DFT results

| compound | system | theory | remark | second-moment width √M2 of the full In, Ga and H ESR hyperfine envelope [mT] | rms width of the whole ESR spectrum from In, Ga and H hyperfine coupling with the dominant nucleus omitted [mT] | unpaired-spin participation ratio relative to the cell size (about 170 atoms) |
|---|---|---|---|---|---|---|
| a-InGaZnO4 (cooling rate 270 K/ps) | O vacancy holding one H (charge 0; as H on metal; the missing O was bonded to 2 In, 1 Ga and 1 Zn; nearest metals Ga at 1.8 Å, Zn at 1.8 Å, In at 2.3 Å, In at 3.5 Å and In at 3.6 Å) | DFT (r2SCAN) | not checked against measurements; a learned potential made the glass; this form is never the stable one in HSE06 | 477.3 | 29.5 | 0.036 |